Computed values

| formula | case | method | remark | result |
|---|---|---|---|---|
| amorphous Ga-Zn oxide (Ga:Zn = 1:5) | Zn atom (bonded to 3 O; to 4 O without the defect; 2.71 Å from the defect) at interstitial H (charge +1; as a hydroxyl; nearest metals Zn at 2.5 Å, Zn at 2.6 Å, Zn at 2.6 Å, Zn at 2.7 Å and Zn at 2.7 Å) | r2SCAN | such values missed their lab check; a learned potential made the glass; includes a lasting rearrangement of the glass | ⁶⁷Zn quadrupole coupling constant (C_Q) 49.3 MHz; asymmetry parameter of the nuclear quadrupole interaction 0.43 |
| amorphous Ga-Zn oxide (Ga:Zn = 1:2) | Zn atom (bonded to 4 O; 3.46 Å from the defect) at an O vacancy (charge +2; the missing O was bonded to 1 Ga and 2 Zn; nearest metals Zn at 2.4 Å, Ga at 2.4 Å, Zn at 3.0 Å, Zn at 3.2 Å and Zn at 3.5 Å) | LAK on r²SCAN geometries | such values missed their lab check; a learned potential made the glass | ⁶⁷Zn quadrupole coupling constant (C_Q) -15.3 MHz |
| amorphous In-Zn oxide (In:Zn = 1:3) | Zn atom (neighbours O at 1.95, 1.97 and 1.97 Å; H at 1.70 Å; nearest metal Zn at 2.66 Å; 1.7 Å from the defect) at an O vacancy with one H 2.4 Å away (charge -1; as H on metal; the missing O was bonded to 1 In and 3 Zn; the metals nearest to the vacant site are In at 1.7 Å, Zn at 1.8 Å, Zn at 2.0 Å, Zn at 2.3 Å and In at 3.3 Å) | r2SCAN | such values missed their lab check; a learned potential made the glass; it may ionize in a larger cell; metals trap two of the electrons, and in HSE06 such forms are almost never as stable as charge +1; the sign means little, as η is near 1 | ⁶⁷Zn quadrupole coupling constant (C_Q) -13.7 MHz; asymmetry parameter of the nuclear quadrupole interaction 0.90 |